First-principles data

A F–Y defect pair (F_O–Y_Hf) in m-HfO2 (charge 0, on the O site with 3 Hf at 2.04 to 2.14 Å, atom: Hf with 6 O at 2.04 to 2.22 Å and 1 F at 2.11 Å, 2.1 Å from the defect) was studied in HSE06 ΔSCF on r2SCAN geometries (remark: such values missed their lab check, which had only other elements; the frozen core may make Hf's shifts 10 to 20% too large), where its EB(Hf 4f) − EB(Hf 4f, perfect crystal) equals 0.29 eV.